r2SCAN run on Ti5Co4Ta (space group P4/mmm, #123) (remark: doubtful: the cells may be in different spin or electronic states, so their differences needn't come from the stated change) finished: density of states within about 0.2 eV of the Fermi level = 1.082 states/eV per atom
rev-vdW-DF2 run on Re2NbS2Se4 (space group P3m1, #156) finished: density of states within about 0.2 eV of the Fermi level = 0.879 states/eV per atom
MGGAC run on TiZr2Se3Te3 (space group P3m1, #156), at 3 GPa finished: density of states within about 0.2 eV of the Fermi level = 0.217 states/eV per atom
r2SCAN run on Co4Y2Si3P (space group P4mm, #99), +2% uniaxial strain along [110], other dimensions held finished: density of states within about 0.2 eV of the Fermi level = 0.488 states/eV per atom, spin polarisation near the Fermi level = 31.36 %, largest spin moment on one atom = 0.698 μB, energy relative to the unstrained cell = 4.459 meV/atom, uniaxial stress, positive in tension = 4.129 GPa